First-principles data

Crystal; Space group; Theory; Result
ordered Ta0.5Nb0.5C; P-6m2; DFT-PBEsol; "density of states within about 0.2 eV of the Fermi energy 0.441 states/eV per atom; Fermi-surface average of vF 6.031 10⁵ m/s"
CSi3O8; Fmm2; HSE06@PBE; calculated E_gap 7.07 eV